Simulation summary

crystal & symmetry & system & theory & calculated band gap [eV] \\
\hline
Sr$_3$Ge$_4$O$_5$Se$_6$ & #8 & - & HSE & 3.33 \\
Rb$_2$MgHfS$_4$ & #5 & - & HSE & 4.11 \\
HgZr$_2$O$_4$F$_2$ & #44 & - & r2SCANh & 4.86 \\
Li$_8$Tc$_6$O$_{25}$ & #1 & start: r²SCAN & GW (G0W0@r2SCAN) & 3.90 \\
CrMn$_3$B$_4$ & #6 & - & GGA-PBE & 0.00 \\
Cs$_2$NaLaAs$_2$ & #72 & - & HSE06 with spin-orbit coupling & 1.74 \\
Cs2Ni3Tl2In5 & P6/mmm & no spin & r²SCAN & 0.00 \\
NaBS$_2$O$_8$ & #1 & - & G0W0 with spin-orbit coupling & 10.21 \\
Li$_2$CuSb & #216 & - & HSE & 0.94 \\
cubic thallium(I) hexafluorosilicate & #225 & - & HSE & 6.25 \\
Na$_3$AlP$_2$ & #72 & - & DD-r2SCANH & 2.73 \\
LiFe$_2$CrO$_4$ & #5 & - & PBE0 & 3.83 \\